Q: What does SCAN give for CoW in Pm-3m (remark: not the ground state)?
A: The average volume per atom is 13.2 Å3/atom.

Task: estimate the DFT (PBEsol) result for hexagonal Ta3AlB8 (tantalum aluminum boride) in P6/mmm.
Answer: bulk modulus K 262 GPa

Q: What does MN15-L give for AlB2-type NbB2 in P6/mmm?
A: The DOS within ~0.4 eV of E_F is 0.334 states/eV per atom.

Q: What does DFT (PBEsol) give for monoclinic Ag3Au3H4F2 in Cm?
A: The electron band mass is 0.22 m_0.

Q: What does hybrid DFT (HSE06) give for TaNS in C2/m?
A: The ρ is 6.215 g/cm^3, the avg. NN distance r_NN is 2.052 Å, the cell length a is 12.77 Å, the lattice parameter b is 3.875 Å, the length of lattice vector c is 9.832 Å and the conventional-cell β is 94.15 °.

Task: estimate the DFT (PBEsol) result for monoclinic Ca2Zn3CdSe2Te4 in C2.
Answer: average volume per atom 31.1 Å3/atom

Task: estimate the r²SCAN+SOC result for La2Pt4ZnAg3 in C222 (+1% biaxial strain in the (100) plane).
Answer: average volume per atom 20.6 Å3/atom

Q: What does PET-MAD-S 1.6+D3(BJ) (machine-learned potential) give for CuAu-type CuInS2 (under biaxial strain of +1% in the (001) plane, other dimensions fixed)?
A: The softest optical mode frequency at q = 0 (negative if unstable) is 65.02 cm-1.

Q: What does DFT (r2SCAN) give for In3AsS3 in Cm?
A: The calculated energy gap is 0.70 eV.

Q: What does DFT (LDA) give for orthorhombic WTaNbAl9 intermetallic in Fmm2?
A: The calculated energy gap is 0.00 eV.

Q: What does DFT (PBEsol) give for tetragonal TaIrPdNi intermetallic in I-4m2?
A: The elastic modulus C13 is 224.8 GPa, the elastic modulus C33 is 400.4 GPa, the elastic modulus C44 is 143.1 GPa, the Voigt-Reuss-Hill Poisson ratio ν_VRH is 0.316, the v_L (polycrystal) is 5.172 km/s and the aggregate shear-wave velocity V_S is 2.685 km/s.

Task: estimate the r²SCAN+D3(BJ) result for hexagonal K4Na2PAs in P-6m2.
Answer: calculated direct band gap 0.675 eV

Task: estimate the hybrid DFT (HSE06) result for orthorhombic ZrGeO4 in Cmmm (-0.75% biaxial strain parallel to (001)).
Answer: maximum distance from O to its first-shell neighbors 2.099 Å and lattice strain Δd/d_0 of the (001) planes 0.515 %

Q: What does DFT (PBEsol) give for orthorhombic Fe4PdPt3 intermetallic in C222?
A: The DOS within ~0.4 eV of E_F is 0.941 states/eV per atom, the near-E_F spin polarization is -50.92 %, the shear modulus (VRH average) is 84.19 GPa, the VRH-averaged elastic modulus E is 224.4 GPa, the maximum phonon frequency at Γ (simulation cell) is 229.8 cm-1 and the largest on-site spin moment is 2.906 μ_B.

Task: estimate the rVV10 result for W3S5Te in Cm.
Answer: formation energy -0.73 eV/atom

Q: What does hybrid DFT (HSE06) give for monoclinic CdHgZn2Te4 (cadmium mercury zinc telluride) in Cm?
A: The minimum distance from Cd to its nearest neighbors is 2.818 Å and the maximum distance from Cd to its first-shell neighbors is 2.837 Å.

Task: estimate the DFT (PBEsol) result for trigonal Be3Mg3S5Te in P3m1.
Answer: harmonic mean of the directional hole effective masses 0.383 m_0, shear modulus (VRH average) 25.58 GPa, VRH-averaged elastic modulus E 67.95 GPa, elastic modulus C11 103.1 GPa and elastic modulus C12 46.48 GPa

Q: What does hybrid DFT (HSE06) give for Heusler FeCo2Ge (under uniaxial strain of +1.2% in the [110] direction)?
A: The average volume per atom is 11.8 Å3/atom.

Task: estimate the DFT (PBEsol) result for tetragonal W2GaSi3 (tungsten gallium silicide) in P4mm.
Answer: ab-plane ρ × λ 14.14 10⁻¹⁶ Ω m², ρλ along the c-axis 49.19 10⁻¹⁶ Ω m², Voigt-Reuss-Hill Poisson ratio ν_VRH 0.207, v_L (polycrystal) 6.358 km/s, aggregate shear-wave velocity V_S 3.863 km/s and θ_D from elastic constants 530.0 K

Task: estimate the DFT (r2SCAN) result for D1a MoNi4 (+3% biaxial strain parallel to (001)) (remark: without LO-TO splitting).
Answer: top zone-centre optical mode 253 cm-1

Q: What does hybrid DFT (HSE06) give for cubic MoNbV4 intermetallic in F-43m (remark: doubtful: it includes the strain energy of another functional's geometry)?
A: The formation energy is -0.10 eV/atom.

Task: estimate the SevenNet-0 (machine-learned potential) result for tetragonal Mn4RhAu3 intermetallic in I4/mmm (remark: not the ground state).
Answer: softest optical mode frequency at q = 0 (negative if unstable) 15.67 cm-1

Task: estimate the DFT (PBEsol) result for triclinic Ba2Sr2Ti2Se5S3 in P1.
Answer: average volume per atom 27.9 Å3/atom

Q: What does LDA+SOC give for trigonal ZnIr2Sn2 intermetallic in P-3m1 (in the unit cell of MgIr2Sn2)?
A: The DOS within ~0.2 eV of E_F is 0.508 states/eV per atom.

Task: estimate the DFT (PBEsol) result for LaHg3Al in I4mm (+0.5% biaxial strain in the (001) plane) (remark: without LO-TO splitting).
Answer: top zone-centre optical mode 307 cm-1

Task: estimate the HSEsol result for CsK2ScP2O8 in P-3m1 (+2.4% uniaxial strain along [11-20]).
Answer: calculated direct band gap 6.208 eV, strain-induced change in total energy 3.465 meV per atom and stress along the uniaxial loading direction (positive for tension) 3.225 GPa

Task: estimate the DSH result for tetragonal InAl2P3 (indium aluminum phosphide) in I-4m2 (ε = +3% along [001], all other strain components zero).
Answer: calculated direct band gap 2.703 eV

Task: estimate the r²SCAN+rVV10 result for rhombohedral Y3Si2 (yttrium silicide) in R-3m.
Answer: average volume per atom 29.7 Å3/atom

Q: What does DFT (LDA) give for tetragonal CuO (copper oxide) in P4_2/mmc (under uniaxial strain of -1.2% in the [001] direction)?
A: The DOS within ~0.2 eV of E_F is 0.539 states/eV per atom, the mean magnitude of the group velocity on the Fermi surface is 3.106 10⁵ m/s, the strain-induced change in total energy is 1.163 meV per atom and the stress along the uniaxial loading direction (positive for tension) is -2.987 GPa.

Task: estimate the AM05+U result for monoclinic SrCaZn2Te2O10 in C2 (remark: doubtful: it includes the strain energy of another functional's geometry).
Answer: mixing energy relative to CaZnTeO5 and SrZnTeO5 in the C2/c structure -0.296 meV per atom

Task: estimate the hybrid DFT (HSE06) result for tetragonal CuAl3Sb2Te2 in P-4m2.
Answer: formation energy -0.39 eV/atom

Task: estimate the r²SCAN+SOC result for RhPdAs in P4/nmm.
Answer: average volume per atom 15.5 Å3/atom